First-principles data

## Mn3Pd2Au (Cmmm)
DFT-PBEsol results
net magnetic moment: 2.1 μB/atom

## yttrium indium nitride (Y3InN4) (R-3m, #166), neutral indium vacancy, under +1.2% of biaxial strain in the (0001) plane ({111} on the underlying cubic axes), 32-atom cell
DFT-HSE06 results
theoretical widest gap near the Fermi level: 1.520 eV
theoretical gap between filled and empty levels: 0.000 eV
largest spin moment on one atom: 0.348 μB